{"compound": "zirconium trichloride (ZrCl3)", "space_group": "P6_3/mcm", "method": "MS2", "μ_spin(Zr) [Bohr magnetons]": 0.11}